AuAg (space group No. 164) was studied in DFT (PBEsol), where its formation energy equals -0.03 eV atom⁻¹. As measured, Ag0.5Au0.5 (alloy, Fm-3m) has a formation enthalpy of -0.95 kcal/mol, or -0.0412 eV/atom (solid solution). A sheet of Hf3Zr2Se10 (space group C2/m) (1 layer) was studied in rVV10, where its formation energy equals -1.19 eV atom⁻¹.